{"compound": "Ir2In3", "space_group": "P-3m1", "system": "(0001) surface, 11.0 Å film", "method": "HSE06", "workfunction [eV]": 4.38}